Calculated properties

Ca₂AuCuP₂ (P6̄m2), neutral P vacancy defect (next to 3 Cu), 24 atoms per supercell / OFR2 / electronic density of states near the Fermi level (within about 0.4 eV): 0.300 states/eV per atom
(101̄0)-oriented Ca₄Zn₃Sn surface (R3̄m), thickness t = 7.5 Å / DFT-PBEsol / E_vac − EF: 3.1 eV
(001)-oriented Y₂InN surface (Cmcm), thickness t = 7.2 Å / TM / E_vac − EF: 3.1 eV
CaLa₂O₄ (Fd3̄m), substitutional N impurity at the O site, 1 in every 32 substituted / DFT-r2SCAN / substitutional energy: 5.8 eV